DFT results

Compound, Symmetry, Functional, Magnetic moment [Bohr magnetons per atom]
Rb4SnO4, "P-421c, tetragonal", r²SCAN, 0.00
LiAgIn2Te4, "P2221, orthorhombic", r²SCAN, 0.00
Y4GaS3, "R-3m, rhombohedral", PBEsol, 0.00
ScGa3HO5, "C2/m, monoclinic", HSE06, 0.00